Ba2Mg3H10 [C2/m], electrons; r²SCAN + spin-orbit coupling; thermopower at 300 K for a doping level of 1e+18 cm⁻³: -496 uV/K; thermopower at 300 K for a doping level of 1e+19 cm⁻³: -302 uV/K; thermopower at 300 K for a doping level of 1e+20 cm⁻³: -131 uV/K; thermopower at 300 K for a doping level of 1e+21 cm⁻³: -30 uV/K
KFeH₄P₄O₁₄ [P-1]; r²SCAN+U+rVV10 (remark: without LO-TO splitting); top zone-centre optical mode: 2920 cm⁻¹